Simulation summary

Task: estimate the MS2 result for neutral Mg on the Si site (Mg_{Si}) (site 1 of 2) in Mg2Si [#189] (54-atom cell).
Answer: density of states within about 0.4 eV of the Fermi energy 0.241 states/eV per atom

Task: estimate the HSE12 result for the (100) Hf2PdGe2 surface [#127] (9.8 Å film).
Answer: density of states within about 0.2 eV of the Fermi energy 0.399 states/eV per atom

Q: What does PBEsol give for neutral Au on the Zr site (Au_{Zr}) in Zr3RhNiAuZn3 [#143] (27-atom cell)?
A: The density of states within about 0.4 eV of the Fermi energy is 0.618 states/eV per atom.

Q: What does PBEsol give for ScTiSi [P4/nmm]?
A: The lowest zone-centre optic mode frequency (negative when imaginary) is 164.1 1/cm.

Q: What does r2SCAN give for Nb substituting for Si in Cu2ZnSiS4 [Pmn21] (1 in 4)?
A: The cell spin magnetic moment is 1 Bohr magnetons and the largest atomic spin magnetic moment is 0.641 Bohr magnetons.

Task: estimate the r2SCAN result for Si at the Ga position (Si_{Ga}) (site 2 of 3) in In4Ga3BP8 [#3] (1 in 6).
Answer: unit cell dimension a 5.567 Å, b-axis length 10.98 Å, unit-cell parameter c 5.618 Å, ⟨d⟩ from the doped site to its 4 NNs 2.292 Å and relative change in volume per atom -0.357 %

Task: estimate the r2SCAN result for TaRuNiSi3 [#8].
Answer: average volume per atom 15 Å3/atom

Q: What does LDA give for neutral Tl on the Rb site (Tl_{Rb}) in RbTl3I4 [#65] (32-atom cell, from the pure elements) (remark: doubtful: it includes the strain energy of another functional's geometry)?
A: The ΔEf is 2.0 eV.